| Compound | Case | Functional | Remark | Result |
|---|---|---|---|---|
| clean Al(111) | surface Al atom (bonded to 7 Al, and to C of the adsorbate; 0.2 Å above the adsorbate-free surface's top heavy atom) beside intact adsorbed CO2, θ = 0.91 nm⁻² | RPBE ΔSCF on r2SCAN+rVV10 geometries | its lab check passed, but had no case like this; at best metastable, as a reacted form is lower | Al 2p3/2 core-level binding energy (CLBE, Fermi-level reference, aligned to one measured peak) 72.67 eV; Al 2p3/2 chemical shift referenced to the substrate's own Al 2p3/2 line 0.02 eV |
| (-111)-oriented monoclinic HfO2 after surface hydroxylation (2.3 × 10¹⁴ terminal and 2.3 × 10¹⁴ bridging OH groups/cm²) | Al atom (bonded to 3 N, and to O of the surface) of intact adsorbed Al(NMe2)3, θ = 0.76 nm⁻² | r2SCAN ΔSCF on r2SCAN+rVV10 geometries | its lab check passed, but had no case like this; its calibration, in a metal, may not carry over | BE(Al 2p3/2) relative to E_vac of the surface prior to adsorption (single-line experimental calibration) 78.33 eV |